Formula & Case & Theory & Remark & Largest displacement of a host atom (in the cell, from all its O atoms together) [Å] & Strain energy of the host lattice (in the cell, from all its O atoms together) [eV] \\
\hline
oxygen interstitial in the subsurface region of RuAl(100) (Al-terminated) & O adlayer at 9.8 at./nm² (7 at./cell), most weakly held atom buried at its energetically preferred site 2.15–4.3 Å down, rest of the layer still on the surface & rev-vdW-DF2 & the layer reconstructs the surface, and other reconstructions may be lower & 1.58 & 5.77 \\